DFT results

Within r²SCAN+rVV10, C18H14BrNO2 in P-1 is found to have a mean atoms-in-molecules (AIM) basin volume for C of 10.2 Å3, a mean atoms-in-molecules (AIM) basin volume for H of 6.6 Å3, a mean atoms-in-molecules (AIM) basin volume for O of 13.9 Å3, a mean atoms-in-molecules (AIM) basin volume for N of 16.4 Å3 and a mean atoms-in-molecules (AIM) basin volume for Br of 36.4 Å3.
Within r²SCAN+rVV10, K2PbUTe4 in P2/m is found to have a magnitude of the spin contribution to the uranium magnetic moment in the presence of SOC of 2.04 Bohr magnetons.
Within r2SCAN, Fe3Ni4Al in I4/mmm is found to have a small-sphere absorption in water over the 400–700 nm range of 14 μm²/μm³ and a small-sphere absorption in water over the 700–1350 nm range of 5.8 μm²/μm³.
Sc5TaIr6 in Immm was studied in r2SCAN, where its bulk elastic modulus equals 189 GPa.
Within r2SCAN, La2RhPt in P21/m is found to have a dNN(La–Rh) of 2.95 Å and a dNN(Rh–Pt) of 2.98 Å.
C10H18Cl4CoN2O2 in P-1 was studied in r²SCAN+rVV10 shifted to the HSE06 gap, where its n(589 nm) at 15° from the b axis equals 1.57, its n (λ = 589 nm, E at 40° to a) equals 1.67 and its n (λ = 589 nm, E at 40° to c) equals 1.70.
Within r2SCAN, Ag5Au6Sn in Immm is found to have an electronic density of states N(EF) with SO coupling of 0.29 per eV per atom.
PuMg2CrH8 in P-3m1 was studied in r2SCAN, where its electronic density of states N(EF) with SO coupling equals 0.31 per eV per atom.
CsKThBr6 in P-31c was studied in r²SCAN+rVV10 shifted to the HSE06 gap, where its refractive index perpendicular to the c axis at 589 nm equals 1.69 and its index of refraction for c-polarized light (589 nm) equals 1.68.
Within HSE06, Rb2Na2CeO4 in C2/m is found to have a theoretical min. direct gap of 3.73 eV and a theoretical Eg^SOC of 3.61 eV.
Within r2SCAN, SrMg11Rh in C2/m is found to have a resistivity–mean free path product along the worst axis of 20.1 ×10⁻¹⁶ Ω m².
Within r2SCAN, NdZn3 in Pnma (remark: metallic, and in good metals electrons carry most of the heat) is found to have a κe (Wiedemann–Franz, 300 K) of 9.7 W/(m K), a bulk/shear modulus ratio of 2.02, a longitudinal wave speed cL of 3.98 km/s, a speed of sound (transverse waves) of 2.17 km/s, an average acoustic velocity of 2.42 km/s, a Debye characteristic temperature of 269 K and a glass limit of κ_lat of 0.64 W/(m K).
TlCuIF2 in P21/m was studied in r²SCAN shifted to the HSE06 gap, where its theoretical absorption onset relative to the band gap equals 0.31 eV, its energy at which direct absorption first reaches 10 per micrometre equals 2.09 eV, its direct absorption coefficient at 589 nm equals 11 per μm and its limiting efficiency of a 0.5-micrometre-thick solar cell based on the direct absorption spectrum equals 20.0 %.
Within r2SCAN, LaRuPtGa2 in P4/nmm is found to have an E_f of -0.8 eV/atom.
Within r2SCAN, Ta2Al5Ge5 in Cmcm is found to have a wavelength of the dip in reflectivity of 660 nm and a reflectance at the local minimum of the reflection spectrum of 53 %.
Within r2SCAN, NpZn3P3 in P63/mmc is found to have a net magnetic moment μ of 0.6 μB per atom.